First-principles data

DFT (LDA) gives a (100) thin film of Ir$_4$Al (thickness ≈ 9 Å, indexed as {310} in the underlying cubic cell) a calculated energy band gap of 0.00 eV.

hybrid DFT (HSE06) predicts that MgBePbGeP4 [I-4] has a calculated energy band gap of 1.18 eV.

HSEsol gives Y$_3$Au$_2$Zn [#123] a calculated energy band gap of 0.00 eV.

r²SCAN+D3(BJ) gives AgCuAl$_2$Se$_4$ (100) [#121] (5.6 Å slab) a calculated energy band gap of 1.07 eV.